Calculated properties

BaRh₃B₂ (space group P6/mmm)
functional: r²SCAN
density of states within about 0.4 eV of the Fermi level: 0.286 states/eV per atom

K₂CuO₂, (110) slab, about 11 Å thick, orientation given in the ordered crystal's axes, with mercury in place of the outermost copper
functional: SCAN+rVV10
computed band gap: 0.31 eV

ruthenium
functional: r²SCAN
density of states within about 0.4 eV of the Fermi level: 0.781 states/eV per atom

VMnCoSi(110) slab (space group F4̄3m), 5.9 Å thick layer
functional: vdW-DF
work function: 4.42 eV

Pb3Zn2S5 (space group C2/m), (010) surface, 6.1 Å film
functional: PBEsol
ionization potential: 4.98 eV

NiAg₈ (space group I4/mmm)
functional: EAM (force field)
bulk modulus: 112 GPa

Pd₁₂AuBi₃ (space group P4/mmm), Cu_Pd (site 2 of 5), sublattice concentration 1/24
functional: BEEF-vdW
density of states within about 0.4 eV of the Fermi level: 0.576 states/eV per atom

PtCu₆Zn (space group P4/mmm), Pt_Cu[0] (site 1 of 2), 32 atoms per supercell, pure elements as reference
functional: BEEF-vdW
remark: doubtful: it includes the strain energy of another functional's geometry
formation energy: -0.02 eV